First-principles data

Q: What does GGA-PBEsol give for Ag6AsPS6 in R3, rhombohedral?
A: The CBM effective mass is 0.45 m_0.

Task: estimate the TASK result for Be2CuScTe4 in I-42m (on the lattice of Be2CuGaTe4).
Answer: CBM effective mass 0.47 m_0

Task: estimate the MS1 result for MgGa2S4 in R3m, rhombohedral.
Answer: CBM effective mass 0.14 m_0

Task: estimate the rVV10 result for C9H10As2 in P2_1, monoclinic.
Answer: CBM effective mass 2.39 m_0